Simulation summary

Compound  Space group  Functional  Conduction-band effective mass [m₀]
InGa4AlAs6  No. 156  r2SCAN meta-GGA  0.05